Q: What does r²SCAN give for Y₂CuAgSe₄ (space group Pm, monoclinic)?
A: The energy of mixing ΔE_mix (reference states: YCuSe₂ and YAgSe₂, both in space group P3m1) is 9.331 meV/atom.